DFT results

CoRh3 (Pm-3m); DFT-r2SCAN; spectral reflectance R(λ) at 450 nm 74 %; spectral reflectance R(λ) at 550 nm 74 %; spectral reflectance R(λ) at 633 nm 76 %; spectral reflectance R(λ) at 650 nm 77 %
(O2)Zn2F5 (Cmmm); DFT-r2SCAN; spectral reflectance R(λ) at 450 nm 6 %; spectral reflectance R(λ) at 550 nm 3 %; spectral reflectance R(λ) at 633 nm 15 %; spectral reflectance R(λ) at 650 nm 20 %
Sc4Hf3TiN8 (R-3m); DFT-r2SCAN; spectral reflectance R(λ) at 450 nm 13 %; spectral reflectance R(λ) at 550 nm 46 %; spectral reflectance R(λ) at 633 nm 78 %; spectral reflectance R(λ) at 650 nm 80 %
Sr2CuIn7 (P-4m2); DFT-r2SCAN; spectral reflectance R(λ) at 450 nm 65 %; spectral reflectance R(λ) at 550 nm 58 %; spectral reflectance R(λ) at 633 nm 62 %; spectral reflectance R(λ) at 650 nm 62 %
YMg2Al9 (R-3m); DFT-r2SCAN; spectral reflectance R(λ) at 450 nm 77 %; spectral reflectance R(λ) at 550 nm 77 %; spectral reflectance R(λ) at 633 nm 74 %; spectral reflectance R(λ) at 650 nm 75 %
Zr2Cu2Zn (P4/mbm); DFT-r2SCAN; spectral reflectance R(λ) at 450 nm 53 %; spectral reflectance R(λ) at 550 nm 54 %; spectral reflectance R(λ) at 633 nm 55 %; spectral reflectance R(λ) at 650 nm 55 %
PtInAl (Pnma); DFT-r2SCAN; spectral reflectance R(λ) at 450 nm 57 %; spectral reflectance R(λ) at 550 nm 60 %; spectral reflectance R(λ) at 633 nm 59 %; spectral reflectance R(λ) at 650 nm 60 %
Zr2NiZn16 (R3m); DFT-r2SCAN; spectral reflectance R(λ) at 450 nm 51 %; spectral reflectance R(λ) at 550 nm 49 %; spectral reflectance R(λ) at 633 nm 54 %; spectral reflectance R(λ) at 650 nm 54 %
Hf2BiAs (P63/mmc); DFT-r2SCAN; spectral reflectance R(λ) at 450 nm 48 %; spectral reflectance R(λ) at 550 nm 43 %; spectral reflectance R(λ) at 633 nm 42 %; spectral reflectance R(λ) at 650 nm 42 %
Sc2Mg2Ag2AuTl (P-4m2); DFT-r2SCAN; spectral reflectance R(λ) at 450 nm 44 %; spectral reflectance R(λ) at 550 nm 40 %; spectral reflectance R(λ) at 633 nm 51 %; spectral reflectance R(λ) at 650 nm 53 %
Mg3Rh4B2 (P2/m); DFT-r2SCAN; spectral reflectance R(λ) at 450 nm 49 %; spectral reflectance R(λ) at 550 nm 55 %; spectral reflectance R(λ) at 633 nm 54 %; spectral reflectance R(λ) at 650 nm 54 %
Hf2N (R-3m); DFT-r2SCAN; spectral reflectance R(λ) at 450 nm 43 %; spectral reflectance R(λ) at 550 nm 49 %; spectral reflectance R(λ) at 633 nm 54 %; spectral reflectance R(λ) at 650 nm 54 %
WMnPd6 (P4/mmm); DFT-r2SCAN; spectral reflectance R(λ) at 450 nm 63 %; spectral reflectance R(λ) at 550 nm 64 %; spectral reflectance R(λ) at 633 nm 64 %; spectral reflectance R(λ) at 650 nm 64 %
AuSn5Te4 (I4/mmm); r2SCAN+rVV10; spectral reflectance R(λ) at 450 nm 68 %; spectral reflectance R(λ) at 550 nm 67 %; spectral reflectance R(λ) at 633 nm 71 %; spectral reflectance R(λ) at 650 nm 72 %
CuPdSe2 (Pmna); DFT-r2SCAN; spectral reflectance R(λ) at 450 nm 34 %; spectral reflectance R(λ) at 550 nm 39 %; spectral reflectance R(λ) at 633 nm 44 %; spectral reflectance R(λ) at 650 nm 44 %
Hf6RhIn2 (P-62m); DFT-r2SCAN; spectral reflectance R(λ) at 450 nm 48 %; spectral reflectance R(λ) at 550 nm 50 %; spectral reflectance R(λ) at 633 nm 50 %; spectral reflectance R(λ) at 650 nm 51 %
Pt2NiIn (P4/mmm); DFT-r2SCAN; spectral reflectance R(λ) at 450 nm 62 %; spectral reflectance R(λ) at 550 nm 64 %; spectral reflectance R(λ) at 633 nm 65 %; spectral reflectance R(λ) at 650 nm 66 %
MgCu2Ag (Pmmn); DFT-r2SCAN; spectral reflectance R(λ) at 450 nm 65 %; spectral reflectance R(λ) at 550 nm 83 %; spectral reflectance R(λ) at 633 nm 89 %; spectral reflectance R(λ) at 650 nm 90 %
MoPd2Cu (P4/mmm); DFT-r2SCAN; spectral reflectance R(λ) at 450 nm 64 %; spectral reflectance R(λ) at 550 nm 62 %; spectral reflectance R(λ) at 633 nm 60 %; spectral reflectance R(λ) at 650 nm 60 %
NbFeNiRh (Pmmm); DFT-r2SCAN; spectral reflectance R(λ) at 450 nm 66 %; spectral reflectance R(λ) at 550 nm 64 %; spectral reflectance R(λ) at 633 nm 66 %; spectral reflectance R(λ) at 650 nm 65 %
Ti5BSb3 (P63/mcm); DFT-r2SCAN; spectral reflectance R(λ) at 450 nm 46 %; spectral reflectance R(λ) at 550 nm 48 %; spectral reflectance R(λ) at 633 nm 51 %; spectral reflectance R(λ) at 650 nm 51 %
BaAu4SnSb2 (P4/mmm); r2SCAN+rVV10; spectral reflectance R(λ) at 450 nm 60 %; spectral reflectance R(λ) at 550 nm 60 %; spectral reflectance R(λ) at 633 nm 60 %; spectral reflectance R(λ) at 650 nm 59 %
Y2NiAlSi (Imm2); DFT-r2SCAN; spectral reflectance R(λ) at 450 nm 46 %; spectral reflectance R(λ) at 550 nm 50 %; spectral reflectance R(λ) at 633 nm 57 %; spectral reflectance R(λ) at 650 nm 58 %
Hf2Pd2Au2InAl (P-4m2); DFT-r2SCAN; spectral reflectance R(λ) at 450 nm 40 %; spectral reflectance R(λ) at 550 nm 43 %; spectral reflectance R(λ) at 633 nm 51 %; spectral reflectance R(λ) at 650 nm 53 %